DFT results

monoclinic C10H8Cl2Cu2N2 (No. 14) by r²SCAN+rVV10 => formation energy per atom -0.10 eV per atom
wurtzite-derived Mg2SbN3 (Cmc21), (100) surface, ending in Mg over N by r2SCAN meta-GGA => tensile surface stress τ averaged over in-plane directions 0.2 N/m
monoclinic germanium monophosphide (No. 12), point defect v_P, 4i site, fractional coordinates 0.34, 0, 0.95, growth regime where this defect forms most readily by r²SCAN+rVV10 with HSE06 band edges (remark: further charges may be stable) => ΔE_f(q = +1) with the Fermi energy at the VBM 1.99 eV, ΔE_f(q = 0) with the Fermi energy at the VBM 1.85 eV, ΔE_f(q = -1) with the Fermi energy at the VBM 2.13 eV, ΔE_f(q = -2) with the Fermi energy at the VBM 3.03 eV, ΔE_f(q = -3) with the Fermi energy at the VBM 4.17 eV
Be2SnSiAs4 (I-4), As vacancy, in the growth that favours it most by r²SCAN with HSE06 band edges => ΔE_f(q = +1) with the Fermi energy at the VBM 1.81 eV, ΔE_f(q = 0) with the Fermi energy at the VBM 2.19 eV, ΔE_f(q = -1) with the Fermi energy at the VBM 3.17 eV